First-principles data

crystal  symmetry  functional  remark  energy relative to the composition-weighted average of Rb4SeS4 and K4SeS4 in their P-43m forms [meV per atom]
Rb2K2SeS4  Cmm2  DFT (PBEsol)  doubtful: it includes the strain energy of another functional's geometry  3.342